DFT results

tetragonal Ag₂CuPbTe₄ (No. 121) | SevenNet-l3i5 (machine-learned potential) | shear modulus (Hill average): 6.34 GPa | Young's modulus (Hill average): 17.80 GPa | elastic constant C11: 33.96 GPa | elastic constant C12: 26.48 GPa | elastic constant C13: 30.01 GPa | elastic constant C33: 42.16 GPa
Ta2Nb3Mn (R-3m) | HSE06 | calculated band gap: 0.00 eV
monoclinic YRhC₂ (No. 5) | SevenNet-l3i5 (machine-learned potential) | volume: 13.5 Å³/atom
rhombohedral sodium gallate (No. 166) | PBEsol | onset of strong absorption (10 per μm): 2.518 eV | reflectance at 589 nm: 15.24 % | refractive index at 589 nm: 2.232 | extinction coefficient at 589 nm: 0.296 | refractive index at 193 nm: 1.911 | extinction coefficient at 193 nm: 0.515
Bi2TaNbO8 (P2) | r2SCAN | density: 8.545 g/cm³ | mean distance to the nearest neighbour: 2.002 Å | lattice constant a: 5.268 Å | lattice constant b: 5.651 Å | lattice constant c: 5.385 Å | β of the conventional cell: 96.39 °
tetragonal SrPt₂SiAl (No. 119) | PBEsol | density of states within about 0.2 eV of the Fermi level: 0.466 states/eV per atom | Drude plasma energy (mean over directions): 5.564 eV | Drude plasma energy (in the basal plane): 6.370 eV | Drude plasma energy (along c): 3.425 eV | resistivity times mean free path, ρλ (mean over directions): 11.43 10⁻¹⁶ Ω m² | resistivity times mean free path, ρλ (in the basal plane): 8.763 10⁻¹⁶ Ω m²
tetragonal ScInN₂ (No. 141) | PET-OMAD-S (machine-learned potential) | energy of formation: -0.91 eV/atom
CaVZnF6 (P312), +3.6% biaxial strain in the (0001) plane, other dimensions held | r2SCAN | lowest optical phonon at the zone centre (negative if imaginary): 125.9 cm⁻¹
hexagonal hafnium nitride (No. 194), cell parameters taken from NbN | HSE06 | density of states within about 0.2 eV of the Fermi level: 0.233 states/eV per atom | mean Fermi velocity: 8.929 10⁵ m/s
Ga2AlB2P5 (R3m) | LDA | calculated band gap: 0.62 eV
tetragonal YNiHgGe₂ (No. 119) | PBEsol+DMFT | largest lasting moment of a d shell in the paramagnet: 0.045 μB | largest instantaneous moment of a d shell: 0.945 μB | mass enhancement of the quasiparticles: 1.152
tetragonal LiAgGa₂S₄ (No. 121), (001) in-plane biaxial strain of +2.4% | WC | volume: 20.9 Å³/atom